Calculations on Mo3P (I-42m) (uniaxially strained by -1.5% along [001]) with PBE yield a N(E) within ~0.4 eV of EF of 0.666 states/eV per atom.

With PW91, we obtain for HfWO4 (Pc) (+2% uniaxial strain along [001]) a N(E) within ~0.4 eV of EF of 0.351 states/eV per atom.

Calculations on Ga2PCl (P3m1) with LDA yield a N(E) within ~0.4 eV of EF of 0.168 states/eV per atom.

With PBEsol, we obtain for Pt2Ge3 (Pnma) (uniaxially strained by +2.4% along [001]) a N(E) within ~0.4 eV of EF of 0.254 states/eV per atom, an E(ε) − E(0) of 4.858 meV/atom and a uniaxial tensile stress (negative in compression) of 4.008 GPa.

Calculations on CoIn3 (P42/mnm) ((001) in-plane biaxial strain of +1.5%) with PBEsol yield a N(E) within ~0.4 eV of EF of 0.445 states/eV per atom, an E(ε) − E(0) of 4.202 meV/atom and a half-trace of the in-plane stress tensor (compression negative) of 2.148 GPa.

Calculations on Ta3CN2 (Amm2) with PBEsol yield a N(E) within ~0.4 eV of EF of 0.226 states/eV per atom.

With PBEsol, we obtain for NbBi2O6 (Pbca) a N(E) within ~0.4 eV of EF of 0.427 states/eV per atom.

Calculations on Mg14SiSb (Amm2) with r²SCAN yield a N(E) within ~0.4 eV of EF of 0.387 states/eV per atom.

With BLYP, we obtain for NbW2CN2 (P3m1) a N(E) within ~0.4 eV of EF of 0.515 states/eV per atom.

Calculations on Fe2HfO4 (Fd-3m) with PBE yield a N(E) within ~0.4 eV of EF of 0.562 states/eV per atom, a spin polarization P close to the Fermi level of -99.89 % and a maximum site-projected spin moment of 3.518 μB.

Calculations on MgCo6Ge6 (P6/mmm) (-1.5% biaxial strain in the (0001) plane) with PBEsol yield a N(E) within ~0.4 eV of EF of 0.568 states/eV per atom, an E(ε) − E(0) of 6.946 meV/atom and a half-trace of the in-plane stress tensor (compression negative) of -5.817 GPa.

With r²SCAN, we obtain for NbTi3O8 (Pmm2) ((010) in-plane biaxial strain of +2.4%) (remark: doubtful) a N(E) within ~0.4 eV of EF of 0.320 states/eV per atom.